β-Si₃N₄ in P6₃/m, hexagonal, Mg_Si; HSE06 (remark: the host's gap may be too narrow); transition level above valence band (-1/-2) 1.41 eV; transition level below conduction band (-1/-2) 4.36 eV
α-Al₂O₃ in R3̄c, rhombohedral, Feᵢ; DD-RSH-CAM (remark: a lower state may be missing; less sure for a partly filled d or f shell; the host's gap may be too wide; this method missed its lab check); transition level above valence band (+3/+2) 3.25 eV; transition level below conduction band (+3/+2) 6.73 eV; transition level above valence band (+2/+1) 6.73 eV; transition level below conduction band (+2/+1) 3.25 eV; transition level above valence band (+1/-1) 8.91 eV; transition level below conduction band (+1/-1) 1.07 eV
Zn on Ga's site in free-standing monolayer GaSe; r2SCAN+rVV10 (remark: such values missed their lab check); transition level above valence band (+1/0) 0.04 eV; transition level below conduction band (+1/0) 2.55 eV; transition level relative to the vacuum level (+1/0) -6.04 eV; transition level above valence band (0/-1) 0.85 eV; transition level below conduction band (0/-1) 1.74 eV; transition level relative to the vacuum level (0/-1) -5.23 eV
cubic Y₂O₃ in Ia3̄, cubic, Sr_Y, on the 8a site with 6 O neighbours at a mean 2.28 Å; DD-RSH-CAM (remark: a lower state may be missing; the host's gap may be too wide; this method missed its lab check); transition level above valence band (0/-1) 1.91 eV; transition level below conduction band (0/-1) 5.17 eV
hexagonal La₂O₃, Al_La, net spin 0 μB at charge 0 and 1 μB at charge -1; HISS (remark: depends on the cell's size; this method missed its lab check); transition level above valence band (0/-1) 5.47 eV; transition level below conduction band (0/-1) 0.42 eV
InGaZnO4 in P2/m, Tc on Ga's site, with its cations ordered, net spin 3 μB at charge +1 and 4 μB at charge 0; HISS (remark: this method missed its lab check); transition level above valence band (+1/0) 3.02 eV; transition level below conduction band (+1/0) 1.02 eV
m-ZrO₂, Cu_Zr; G0W0 from r2SCAN + r2SCAN relaxation energies (remark: less sure for a partly filled d or f shell; the host's gap may be too narrow; not converged with the cell's size; not checked against measurements); transition level above valence band (+2/+1) 0.50 eV; transition level above valence band (-2/-3) 4.67 eV
zinc-blende SiGe in F-43m, interstitial Zn, an ordered alloy, in its lowest form at each charge; r2SCAN (remark: one charge would lose its carrier to a band; not checked against measurements); transition level above valence band (+2/+1) -0.13 eV; pressure coefficient of the transition level's height above the valence band (+2/+1) -2 meV/GPa; pressure coefficient of the transition level's depth below the conduction band (+2/+1) -16 meV/GPa